Computed values

- Si0.5Ge0.5(100)-(2×1), with one Cl on each dimer atom, etch step Cl2(g) → Cl (held as an anion, near the surface but with no covalent bond to it) + Cl (on the site's neighbour Ge and the site's own Si), with the surface's Ge-Si (the named bond) parted (the first reaction of Cl2 near the Si-Ge dimer bond of (*Ge)2(*GeCl)SiCl), near the site: one Ge that starts bonded to Cl at 2.16, Si at 2.40, Si at 2.41 and Si at 2.46 Å, 1.22 nm² cell: r²SCAN+rVV10 (remark: not checked against measurements; one random arrangement of the alloy) E_ads of the reactant (negative if bound) -0.21 eV, relative energy of the product (separated reactants = 0) -0.27 eV
- amorphous SiO2 surface with an F coverage of 4.1 nm⁻², ligand transfer F* + BBr3 → Br* + BFBr2, which hands Br to a top Si atom (originally bonded to 3 O and 1 F), A = 1.45 nm² per surface cell: r²SCAN+rVV10 (remark: not checked against measurements; one patch of a glass that a learned potential made; the surface is metastable, as it has a lower form) reactant adsorption energy before reaction (negative means binding) -0.51 eV, E_rxn, isolated reactants to isolated products -0.03 eV, reaction energy with products still adsorbed, relative to the separated reactants -0.43 eV, E_des of the gaseous product 0.40 eV
- GaN(10-10) surface with one NH2 bonded to each topmost Ga atom and one H to each topmost N atom, reaction NH2* + H2O2 → OOH* + NH3 (surface group's replacement), lateral cell size 0.99 nm²: RPBE//r²SCAN+rVV10 (remark: not checked against measurements) E_ads before reaction (negative = bound) -0.25 eV, E(separated products) − E(separated reactants) -0.45 eV, E(separated products) − E(separated reactants) at the best site found -0.65 eV, relative energy of the adsorbed product state before desorption (separated reactants = 0) 0.76 eV
- Si(100)(2×1) with two H atoms per dimer (one on each Si), etch step H2O2(g) → H2O (near the surface, with no covalent bond to it) + O (on the site's neighbour Si and a further Si), with the surface's Si-Si parted (the first reaction of H2O2 near the Si-Si back bond of (*Si)2(*SiH)SiH; biaxially strained by +2%), 1.23 nm² slab model: HSE06-D3(BJ)//r²SCAN+rVV10 (remark: not checked against measurements) E_ads of the reactant (negative if bound) -0.27 eV, relative energy of the product (separated reactants = 0) -4.97 eV